Calculated properties

Si(OSiH3)2(NH2)-NHSiH3 + H2PO4⁻ reaction in water (Si–N cleavage, silicon oxynitride cluster model), 1 M etchant, 3 more waters treated explicitly, associative channel
functional: ωB97M-V/SMD//B3LYP-D4
remark: this method missed its lab check; probably overstates the barrier, as another protonated group would leave first; ωB97M-V's Si-N barriers are far below those from measured etch rates
Gibbs energy barrier at 25 °C (largest rise from the reactants or any minimum reached first): 44.1 kJ/mol
log10 of the Eyring rate per bond in s⁻¹ (25 °C, 1 mol/L of etchant): 5.1

zirconium silicate [I41/amd], oxygen-site vacancy (V_O), spin magnetic moments of 0 and 1 μB in charge states +2 and +1, respectively
functional: HSE06 hybrid DFT
remark: one charge is never the lowest (negative U)
mass-weighted displacement ΔQ between the charge states (+2/+1): 6.52 amu^½ Å
largest displacement of an atom between the charge states (+2/+1): 0.85 Å

palladium silicide [P-62m], freestanding 1.25-nm-thick (0001)-oriented thin film, 7 atomic layers, both surfaces Pd/Si-terminated and cleaved 1.75 Å above the next Pd/Si layer
functional: r2SCAN meta-GGA
relaxed interlayer spacing (layers 1 and 2 from the top): 1.581 Å
relaxed interlayer spacing (layers 2 and 3 from the top): 1.788 Å
relaxed interlayer spacing (layers 3 and 4 from the top): 1.743 Å

vapor-phase conversion of TiHF3 and AlH3 into TiH2F2 and AlH2F by exchange of ligands
functional: PBE0-D3(BJ) on a saddle from the learned potential OrbMol-v2
remark: not checked against measurements; DFT didn't confirm this saddle
transition-state electronic energy relative to the separated reactants (singlet path, step 2 of 2): -100.1 kJ/mol

RhSi [Pnma], Ag on Si's site, rich limits set by the pure elements or spontaneous vacancies, ignoring other compounds
functional: RPBE on r²SCAN geometries
remark: not checked against measurements
solution energy (Rh-rich, Ag from bulk Ag): 1.70 eV
solution energy (Si-rich, Ag from bulk Ag): 3.28 eV

individual manganese atom adsorbed on the (111) surface of iridium under an equibiaxial compressive strain of 1.5%
functional: r²SCAN+rVV10
remark: this method missed its lab check on metal adatoms
adsorption energy from the free atom (negative if bound): -3.898 eV

amorphous In-Zn mixed oxide with a molar In-to-Zn ratio of 1:5, O atom (bonded to 2 In and 2 Zn; 2.94 Å from the defect) at interstitial H (charge -1; as a hydroxyl; nearest metals Zn at 2.3 Å, Zn at 2.3 Å, Zn at 2.6 Å, In at 2.6 Å and In at 2.6 Å)
functional: r2SCAN meta-GGA
remark: not checked against measurements; a learned potential made the glass; metals trap two of the electrons, and in HSE06 such forms are almost never as stable as charge +1; without the cell's charged background, about 0.2 eV higher per unit of positive charge; with the core hole its sign may differ
initial-state O 1s binding-energy shift (relative to its element's mean in the defect-free film): 0.19 eV
initial-state O 1s binding-energy shift (relative to the same atom without the defect): 0.03 eV

lone Ca atom on a free-standing 1H-MoS2 sheet, one layer thick, with Nb substituting for one Mo
functional: RPBE on r²SCAN+rVV10 geometries
remark: the same calculation in r2SCAN+rVV10 missed its lab check
binding energy (at its deepest site, against the free atom, positive if bound): 2.52 eV
energy relative to the free atom (at the transition state for passing through): 5.45 eV
energy relative to an adatom on the pristine sheet (at its deepest site): -1.77 eV
energy relative to an adatom on the pristine sheet (at the transition state for passing through): 6.20 eV

unmodified AlN (10-10) surface, ordered monolayer of the phosphonic acid C10H6F17O3P (R-PO(OH)2 → RPO3H* + H*, R = 1H,1H,2H,2H-perfluorodecyl, H* on a surface anion), areal density 2.16 nm⁻², 1-molecule supercell
functional: BEEF-vdW on rev-vdW-DF2 geometries
remark: this kind of calculation missed its lab check; such changes were mostly too negative; protons moved, so the layer isn't quite the equation's product
change in work function on coating (the step in the vacuum level, with no band bending): 1.50 eV

gallium nitride, iridium at the gallium position (Ir_Ga), charge -1, spin 3/2, about C3v symmetry, nucleus: N with 3 Ga at 1.90 to 1.91 Å and 1 Ir at 2.14 Å, 2.14 Å from the atom with the most spin, mean of 3 alike
functional: r²SCAN on HSE06 geometries
remark: in a test radical the isotropic part was over 25% off the all-electron value
isotropic ¹⁴N hyperfine coupling a: 10.0 MHz
axial ¹⁴N hyperfine coupling b (A∥ = a + 2b): 1.49 MHz

a-HfO2/a-Al2O3 stack, Hf atom (bonded to 1 H at 1.98 Å and 6 O at 2.03 to 2.30 Å; bonded to the added H; 5.7 Å into the amorphous HfO2 from the other interface) at interstitial H (charge -1; 4.2 Å into the amorphous HfO2 from the interface) in a stack
functional: r²SCAN ΔSCF on HSE06 geometries
remark: atoms' shifts narrowly missed their lab check; one small model of the interface; includes a wider rearrangement of the stack; the frozen core made Hf's shifts 21% too large in test molecules
core-level Hf 4f binding-energy shift (relative to the same atom without the defect): -0.23 eV

subsurface H interstitial in Si-terminated C49-TiSi2(021), axes a < c < b, the most weakly bound atom of an adsorbed layer of 9.8 H atoms/nm² (8 per cell), with the others left on the surface, most stable site 2.37 to 4.73 Å deep
functional: rev-vdW-DF2
remark: the real surface would probably be partly covered by its own adatoms; metastable, as a structure with another adatom moved lies lower
height of H above the clean surface's top atoms: -3.81 Å
distance from H to the nearest Si: 1.75 Å
distance from H to the nearest Ti: 1.91 Å
distance from H to the nearest other H of the layer: 4.23 Å
Bader charge of H: -0.61 e

product complex for the gas-phase abstraction reaction Zn(CH3)2 + NH2 → Zn(CH2)(CH3) + NH3, spin-1/2 state
functional: PW6B95-D3(BJ)//ωB97X-D3(BJ)
remark: not checked against measurements
enthalpy at 298 K relative to the separated reactants: -55.6 kJ/mol

individual cobalt atom adsorbed on the (111) surface of gold under an equibiaxial compressive strain of 3%
functional: transition-state theory on r²SCAN+rVV10
remark: not checked against measurements; only a scale, as the barrier is under 3 kT
rate per path of hopping in the easiest direction (25 °C): 6e+11 s⁻¹
rate per path of hopping in the easiest direction (100 °C): 7.9e+11 s⁻¹
rate per path of hopping in the easiest direction (250 °C): 1.1e+12 s⁻¹
rate per path of hopping in the easiest direction (400 °C): 1.3e+12 s⁻¹

low-density a-InGaZnO4 (ρ = 5.53 g/cm³), O atom (neighbours Ga at 1.83 Å (which has 4 O), Zn at 2.05 Å (4 O), In at 2.31 Å (4 O), In at 2.60 Å (6 O); 3.31 Å from the defect) at an O vacancy holding one H (charge 0; as H on metal; the missing O was bonded to 2 In and 1 Ga; nearest metals In at 1.7 Å, In at 2.1 Å, Ga at 2.9 Å, Zn at 3.0 Å and Ga at 3.1 Å)
functional: LAK on r²SCAN geometries
remark: a learned potential made the glass; it may ionize in a larger cell; this form is never the stable one in HSE06
net s spin on the atom (in its PAW sphere): 0.006 electrons
net p spin on the atom (in its PAW sphere): 0.043 electrons

HfZrO4 [Pc], Y on Hf's site next to Y on Zr's site, polar orthorhombic phase, Hf and Zr in alternate (001) planes, charge -1, spin 1/2, about C1 symmetry, nucleus: Zr with 7 O at 1.98 to 2.26 Å, 3.09 Å from the atom with the most spin
functional: r²SCAN on HSE06 geometries
remark: this charge is never the stable one; the isotropic part is numerically unsure by about 3 MHz; the isotropic part lacks core polarization; in a test radical the isotropic part was over 25% off the all-electron value
isotropic ⁹¹Zr hyperfine coupling a: 2.40 MHz

amorphous In-Zn oxide (In:Zn = 1:3), Zn atom (bonded to 4 O; 3.86 Å from the defect) at an O vacancy with one H 2.1 Å away (charge -1; as H on metal; the missing O was bonded to 2 In and 2 Zn; the metals nearest to the vacant site are Zn at 1.7 Å, In at 2.0 Å, Zn at 2.3 Å, In at 2.6 Å and Zn at 2.6 Å)
functional: HSE06 on r²SCAN geometries
remark: such values missed their lab check; a learned potential made the glass; it may ionize in a larger cell; metals trap two of the electrons, and in HSE06 such forms are almost never as stable as charge +1
quadrupole coupling C_Q of ⁶⁷Zn: 14.6 MHz

α-tin monoxide [P4/nmm], fluorine at the oxygen position complexed with an oxygen-site vacancy (F_O–V_O), charge +1, atom: Sn with 2 O at 2.16 to 2.24 Å and 1 F at 2.43 Å, 2.2 Å from the defect
functional: HSE06 ΔSCF on r²SCAN geometries
remark: such values missed their lab check, which had only other elements
core-level Sn 3d binding-energy shift (relative to the perfect crystal): -0.20 eV

vapor-phase conversion of NiCl2 and SiH2I2 into NiClI and SiH2ClI by exchange of ligands
functional: CCSD(T)//ωB97X-D3(BJ)
remark: not checked against measurements
reaction enthalpy at 298 K: -29.9 kJ/mol

bare α-Al2O3(0001), reaction AlCl3(N2H4)* + N2H4(g) → AlCl3(N2H4)2* at a top Al atom (originally bonded to 3 O), 1.37 nm² cell
functional: rev-vdW-DF2//r²SCAN+rVV10
remark: not checked against measurements; a state may be metastable
reaction energy of the ligand's uptake: -2.10 eV

bare monoclinic HfO2(-111), Ga atom (in C4H10Ga; bonded to 2 C, and to 2 O of the surface) of the adsorbed product of the step GaEt3 → GaEt2* + Et*, coverage 0.76 per nm²
functional: r²SCAN ΔSCF on r²SCAN+rVV10 geometries
remark: its lab check passed, but had no case like this; its calibration, in a metal, may not carry over; the product may have lower forms
core-level Ga 2p3/2 binding energy (from the vacuum level of the adsorbate-free surface, calibrated to one measured line): 1122.02 eV

m-zirconia, calcium at the zirconium position (Ca_Zr), charge -1, spin 1/2, about C1 symmetry, nucleus: Zr with 7 O at 2.05 to 2.24 Å, 2.22 Å from the atom with the most spin
functional: HSE06 hybrid DFT
remark: this charge is never the stable one
quadrupole coupling eQVzz/h of ⁹¹Zr: -28.4 MHz
field-gradient asymmetry η: 0.53
net spin on the atom (in its Voronoi cell): -0.013 electrons
net s spin on the atom (in its PAW sphere): -0.002 electrons
net p spin on the atom (in its PAW sphere): -0.001 electrons
net d spin on the atom (in its PAW sphere): -0.010 electrons

gas-phase oxidative addition Mo(EtCp)2 + H2O → MoH(EtCp)2(OH)
functional: r²SCAN-D4//ωB97X-D3(BJ)
remark: the same calculation in ωB97M-V missed its lab check on activation energies
activation enthalpy at 298 K (from separated reactants, triplet path): 107.2 kJ/mol

AlAs8Ga7 [F-43m], tantalum interstitial defect (Ta_i), chemically ordered alloy
functional: r²SCAN with HSE06 band edges
remark: a lower state may be missing; such peaks were too low in GaN
emission peak if radiative (hole capture at charge +1): 0.63 eV

germanium dangling bond with three silicon neighbors near the interface between SiO2 and relaxed Si0.75Ge0.25(001), 0.5 Å into the Si0.75Ge0.25 from interface 2, total charge 0, reaction: Ge-H → bare Ge + H in a nearby bond
functional: HISS + transition-state theory with a kT/h prefactor
remark: one path at one site in one model; more than one step, with one saddle converged; the same calculation in HSE06 missed its lab check
log10 of the zero-point-corrected forward rate per second (at 125 °C): -19.3
log10 of the zero-point-corrected forward rate per second (at 400 °C): -5.9

N2O(ads) → N2(ads) + O(ads) on acetylacetonate-covered Ru(0001) (2.5 ligands/nm²), 1.59 nm² cell, acac: acetylacetonate
functional: optB88-vdW//rev-vdW-DF2
remark: the same calculation in rev-vdW-DF2 missed its lab check on clean surfaces' barriers
activation barrier from the adsorbed reactant: 0.08 eV
reverse activation barrier from the separately adsorbed products: 2.82 eV
energy of the transition state relative to the gas-phase reactant: -1.33 eV

the gas-phase dissociative ionization e⁻ + Ti(vinyl)(NMe2)3 → Ti(NMe2)3⁺ + C2H3 + 2 e⁻
functional: PBE0-D3(BJ)//ωB97X-D3(BJ)
remark: not checked against measurements
thermochemical threshold energy at 0 K: 8.67 eV

Fe2O3 (bulk) [R-3c], etch reaction 1/2 Fe2O3(s) + 3 HCOOH(g) → Fe(HCOO)3(g) + 1.5 H2O(g)
functional: RPBE//r²SCAN+rVV10
remark: only r2SCAN+rVV10 has a lab check's verdict; the last uptake includes an O atom's return to its site
overall reaction energy per atom removed: 0.45 eV

adsorbate-free Ge(001)-(2×1), reaction Si(SiH3)4(g) → Si(SiH3)3* + SiH3* (dissociative adsorption; the two halves go to facing atoms of two dimer rows) at whichever two nearby dimer atoms give the lowest path (bare Ge and bare Ge), surface cell area 2.56 nm²
functional: r²SCAN+rVV10
zero-point correction to the activation barrier (from the adsorbed state): -0.04 eV
zero-point correction to the transition-state energy (relative to the separated reactants): -0.05 eV
zero-point correction to the adsorption energy before reaction: 0.00 eV
zero-point correction to the reaction energy (from the separated reactants to the product): 0.02 eV

Nb on Hf's site near the interface of monoclinic HfO2(001) on amorphous SiO2, depth 1.0 Å into m-HfO2 measured from interface 2, 7 O neighbours
functional: HISS
remark: one site in one model; shallow levels aren't counted
stable charge with the Fermi level at the VBM of monoclinic HfO2: 1 e
stable charge with the Fermi level at the CBM of monoclinic HfO2: -1 e

α-cristobalite SiO2(101) with 4.9 single silanols per nm², reaction O-Si(SiCl3)Cl2* + glycol → O-Si(SiCl3)Cl(OCH2CH2OH)* + HCl (co-reactant's ligand exchange; following O-H* + Si2Cl6 → O-Si(SiCl3)Cl2* + HCl; the grafted Si is bonded to one O of the surface; SiCl3 = trichlorosilyl), 1.63 nm² cell
functional: r²SCAN+rVV10
computed gap of the thin slab with its surface states (after the step, with any gaseous product gone): 5.76 eV

an extra Cl atom in amorphous W2C, in one cell, at the most stable site, with nearby atoms W 2.38, W 2.44, W 2.47, W 2.82, W 3.04, W 3.04 Å away, without zero-point energy
functional: r2SCAN meta-GGA
remark: not checked against measurements; a most stable site has a host atom moved to another place, and a lower one may have been missed; a learned potential made the glass
solution energy at the most stable site (per atom, from Cl2 gas): 1.72 eV